DFT results

Formula; Case; Method; Remark; Result
TiO2:In,Ta (rutile, 2 In_Ti + 2 Ta_Ti in 8 f.u.); lowest arrangement found, stress-free, space group Ima2, the ideal rutile cell's axes a ≤ b, single domain at 0 K and fixed strain; LDA; "the same calculation in r2SCAN+rVV10 missed its lab check; undoped rutile TiO2 comes out much too soft"; "mean static permittivity 91.8; static permittivity along a 96.3; static permittivity along b 96.3; static permittivity along c 82.9"
non-crystalline Al2O3 carrying 7.2 OH per nm² of surface; "Si atom (in C3H9Si; bonded to 3 C, and to O of the surface) of the adsorbed product of the step O-H* + SiMe3(NMe2) → O-SiMe3* + HNMe2, adsorption density 0.90 nm⁻²"; HSE06 ΔSCF on r2SCAN+rVV10 geometries; "its lab check passed, but had no case like this; one small patch, and a learned potential made the glass; the surface is metastable, as it has a lower form; the product may have lower forms"; core-level Si 2p3/2 binding energy (from the vacuum level of the adsorbate-free surface, calibrated to one measured line) 105.24 eV